With r²SCAN, we obtain for a (001) slab of chalcopyrite cadmium germanium phosphide (a half-occupied layer of P termination above CdGe) an E_CBM − E_SS (lowest unoccupied surface state) of 0.31 eV and an isotropic surface stress f (tensile positive) of 1.3 N/m.
Calculations on a (021) slab of CdLuCsTe3 (Cmcm) (a half-occupied layer of Lu termination above Te) with r2SCAN+rVV10 yield an E_CBM − E_SS (lowest unoccupied surface state) of 0.18 eV and an isotropic surface stress f (tensile positive) of 0.0 N/m.
Calculations on a (100) slab of Bi6MgO16S2 (C2) (O termination above O) with r²SCAN yield an E_CBM − E_SS (lowest unoccupied surface state) of 0.60 eV and an isotropic surface stress f (tensile positive) of 1.0 N/m.
With r²SCAN, we obtain for the (10-10) surface of Be3N2 (P63/mmc) (ending in Be2N over Be2N2) an E_CBM − E_SS (lowest unoccupied surface state) of 0.22 eV and an isotropic surface stress f (tensile positive) of 2.4 N/m.
With r2SCAN+U, we obtain for a (010) slab of Sc2MnTeO8 (Cmmm) (2 O termination above MnSc2TeO4) an E_CBM − E_SS (lowest unoccupied surface state) of 0.19 eV and an isotropic surface stress f (tensile positive) of 1.3 N/m.
Calculations on a (100) slab of iridarsenite (iridium diarsenide) (As termination above Ir) with r²SCAN yield an E_CBM − E_SS (lowest unoccupied surface state) of 0.56 eV and an isotropic surface stress f (tensile positive) of 0.6 N/m.
With r²SCAN, we obtain for a (10-10) slab of Ca5P3F (P63/mcm) (P termination above Ca) an E_CBM − E_SS (lowest unoccupied surface state) of 0.43 eV and an isotropic surface stress f (tensile positive) of -0.6 N/m.
With r²SCAN, we obtain for a (101) slab of SrBr2·H2O (Pnma) (H termination above Br, O and H) an E_CBM − E_SS (lowest unoccupied surface state) of 0.30 eV and an isotropic surface stress f (tensile positive) of 0.5 N/m.
With r²SCAN, we obtain for a (100) slab of RhSiTe (P21/c) (Te termination above Rh) an E_CBM − E_SS (lowest unoccupied surface state) of 0.12 eV and an isotropic surface stress f (tensile positive) of 2.6 N/m.
With r2SCAN+rVV10, we obtain for a (121) slab of Ga2BaAs2 (P21/c) (Ga termination above Ga and BaGaAs) an E_CBM − E_SS (lowest unoccupied surface state) of 0.30 eV and an isotropic surface stress f (tensile positive) of 0.3 N/m.
Calculations on the (001) surface of Pb2MoO5 (C2/m) (ending in O over Mo) with r²SCAN yield an E_CBM − E_SS (lowest unoccupied surface state) of 0.10 eV and an isotropic surface stress f (tensile positive) of 0.2 N/m.
Calculations on a (001) slab of SrSiAs2O8 (C2/m) (a half-occupied layer of Sr termination above O) with r²SCAN yield an E_CBM − E_SS (lowest unoccupied surface state) of 0.34 eV and an isotropic surface stress f (tensile positive) of -0.2 N/m.
Calculations on a (001) slab of Sc2Sr3O5Te (P4/mmm) (a half-occupied layer of Te termination above Sr) with r²SCAN yield an E_CBM − E_SS (lowest unoccupied surface state) of 0.92 eV and an isotropic surface stress f (tensile positive) of 0.5 N/m.
Calculations on a (100) slab of C9H11ClCuN6 (Pmn21) (H termination above H, CN, 2 C, 2 H, N and CuC3N2H3Cl) with r2SCAN+rVV10 yield an E_CBM − E_SS (lowest unoccupied surface state) of 0.30 eV and an isotropic surface stress f (tensile positive) of 0.1 N/m.
With r²SCAN, we obtain for a (101) slab of Si2BAs (I-42d) (a half-occupied layer of Si termination above As) an E_CBM − E_SS (lowest unoccupied surface state) of 0.11 eV and an isotropic surface stress f (tensile positive) of 4.1 N/m.
With r2SCAN+U, we obtain for a (100) slab of V2Gd5O12 (C2) (2 Gd termination above 4 O) an E_CBM − E_SS (lowest unoccupied surface state) of 0.23 eV and an isotropic surface stress f (tensile positive) of 0.1 N/m.
With r²SCAN, we obtain for a (100) slab of Cu2Er2O5 (Pna21) (a half-occupied layer of O termination above Cu, Er, a half-occupied layer of O, O, 2 O, Er, Cu, Cu, Er, 2 O, O, 2 O, Er, Cu, Cu, Er, 2 O, O, 2 O, Er, Cu, Cu, Er, 2 O and O) (remark: 4f levels left out) an E_CBM − E_SS (lowest unoccupied surface state) of 0.55 eV and an isotropic surface stress f (tensile positive) of 0.3 N/m.
Calculations on a (011) slab of iron(III) tantalate (P2/c) (O termination above Fe) with r2SCAN+U yield an E_CBM − E_SS (lowest unoccupied surface state) of 0.28 eV and an isotropic surface stress f (tensile positive) of 0.3 N/m.
Calculations on a (112) slab of Sr5Sb3F (I4/mcm) (a half-occupied layer of Sr2F2 termination above Sr) with r2SCAN+rVV10 yield an E_CBM − E_SS (lowest unoccupied surface state) of 0.27 eV and an isotropic surface stress f (tensile positive) of 0.4 N/m.
With r²SCAN, we obtain for a (01-1) slab of BaRh2P4O14 (P-1) (O (out of RhO) termination above Rh (out of RhO) and O) an E_CBM − E_SS (lowest unoccupied surface state) of 1.32 eV and an isotropic surface stress f (tensile positive) of 1.3 N/m.
Calculations on a (0001) slab of MnZrB2O6 (R-3) (a half-occupied layer of Mn termination above BO3) with r2SCAN+U yield an E_CBM − E_SS (lowest unoccupied surface state) of 0.68 eV and an isotropic surface stress f (tensile positive) of -3.1 N/m.
Calculations on a (110) slab of Al2SbAs (I-42d) (Al termination above SbAs) with r2SCAN+rVV10 yield an E_CBM − E_SS (lowest unoccupied surface state) of 0.46 eV and an isotropic surface stress f (tensile positive) of 0.6 N/m.
With r²SCAN, we obtain for a (-113) slab of ZrBa4N4 (P-1) (N (out of Ba2ZrN2) termination above Ba (out of BaN), N (out of BaN), Ba2ZrN (out of Ba2ZrN2) and BaN) an E_CBM − E_SS (lowest unoccupied surface state) of 0.76 eV and an isotropic surface stress f (tensile positive) of 0.9 N/m.
Calculations on the (101) surface of BiInTe (Pnma) (ending in Te over InTe) with r2SCAN+rVV10 yield an E_CBM − E_SS (lowest unoccupied surface state) of 0.12 eV and an isotropic surface stress f (tensile positive) of 0.1 N/m.